{"compound": "ordered CdS0.75Se0.25", "space_group": "P3m1, #156", "system": "neutral sulfur self-interstitial (S_i), 32-atom supercell, elemental reference states", "method": "DFT-r2SCAN", "E_form [eV]": 1.52}
{"compound": "ordered Ga0.5Al0.5As", "space_group": "P3m1, #156", "system": "neutral arsenic vacancy defect (v_As) (site 5 of 6), 36-atom supercell, elemental reference states", "method": "r2SCAN+D3(BJ)", "remark": "doubtful: it includes the strain energy of another functional's geometry", "E_form [eV]": 3.88}
{"compound": "ordered W0.5Mo0.5Te2", "space_group": "P-6m2, #187", "system": "neutral tellurium vacancy defect (v_Te) (next to 3 Mo), 24-atom supercell, elemental reference states", "method": "PET-MAD-S 1.6 (machine-learned potential)", "remark": "doubtful: it includes the strain energy of another functional's geometry", "E_form [eV]": 2.57}
{"compound": "ScRu", "space_group": "R-3m, #166", "system": "neutral ruthenium-on-scandium antisite defect (Ru_Sc), 32-atom supercell at +2% equibiaxial strain parallel to (111), Sc-rich growth conditions", "method": "SevenNet-0 (machine-learned potential)", "E_form [eV]": 3.47}
{"compound": "YAg4In", "space_group": "F-43m, #216", "system": "neutral indium vacancy defect (v_In), 24-atom supercell, elemental reference states", "method": "DFT-PBE", "remark": "doubtful: it includes the strain energy of another functional's geometry", "E_form [eV]": 1.71}
{"compound": "ordered Zr0.25Ti0.75O2", "space_group": "Cm, #8", "system": "neutral oxygen vacancy defect (v_O) (site 7 of 8), 36-atom supercell, elemental reference states", "method": "vdW-DF-C09", "remark": "doubtful: it includes the strain energy of another functional's geometry", "E_form [eV]": 5.75}
{"compound": "RuCuAl4", "space_group": "P4/mmm, #123", "system": "neutral copper vacancy defect (v_Cu), 24-atom supercell, elemental reference states", "method": "PET-OMAD-S (machine-learned potential)", "E_form [eV]": 1.17}
{"compound": "LaCrAsS", "space_group": "P4/nmm, #129", "system": "neutral chromium-on-arsenic antisite defect (Cr_As), 32-atom supercell, elemental reference states", "method": "MACE-MPA-0 (machine-learned potential)", "E_form [eV]": 3.17}
{"compound": "K2Hg2BiSb", "space_group": "P-6m2, #187", "system": "neutral bismuth-on-antimony antisite defect (Bi_Sb), 24-atom supercell, elemental reference states", "method": "PBE+D4", "remark": "doubtful: it includes the strain energy of another functional's geometry", "E_form [eV]": 0.27}
{"compound": "trirutile zinc antimonate", "system": "neutral zinc vacancy defect (v_Zn), 36-atom supercell, elemental reference states", "method": "WC", "remark": "doubtful: it includes the strain energy of another functional's geometry", "E_form [eV]": 6.87}
{"compound": "ordered Ga0.5Al0.5N", "space_group": "Pmc2_1, #26", "system": "neutral gallium vacancy defect (v_Ga), 32-atom supercell, elemental reference states", "method": "PW91", "remark": "doubtful: it includes the strain energy of another functional's geometry", "E_form [eV]": 7.18}
{"compound": "Hf4CN3", "space_group": "Pm-3m, #221", "system": "neutral nitrogen-on-carbon antisite defect (N_C), 32-atom supercell, elemental reference states", "method": "DFT-r2SCAN", "E_form [eV]": -1.35}
{"compound": "NiCu2Al", "space_group": "F-43m, #216", "system": "neutral copper vacancy defect (v_Cu) (next to 4 Cu and 4 Ni), 32-atom supercell, elemental reference states", "method": "DFT-r2SCAN", "remark": "doubtful: it includes the strain energy of another functional's geometry", "E_form [eV]": 1.25}
{"compound": "ordered In0.2Ga0.4Al0.4N", "space_group": "Cm, #8", "system": "neutral aluminum vacancy defect (v_Al) (site 2 of 2), 30-atom supercell, elemental reference states", "method": "DFT-PBEsol", "E_form [eV]": 9.23}
{"compound": "FePtNi6", "space_group": "Fm-3m", "system": "neutral Pt vacancy, 32-atom cell, from the pure elements", "method": "DFT-PBEsol", "E_form [eV]": 2.38}
{"compound": "InGa3Al2N6", "space_group": "P3m1, #156", "system": "neutral nitrogen self-interstitial (N_i), 36-atom supercell, elemental reference states", "method": "WC", "remark": "doubtful: it includes the strain energy of another functional's geometry", "E_form [eV]": 3.32}